Benchmark for Co4Hf4Si7 (I4/mmm)

Lattice constant a
- calculated, PBEsol: 12.74 Å
- calculated, PBE: 12.86 Å
- experiment: 12.73 Å (Co4Zr4Ge7 type)

Lattice constant c
- calculated, PBEsol: 4.988 Å
- calculated, PBE: 5.043 Å
- experiment: 5.02 Å (Co4Zr4Ge7 type)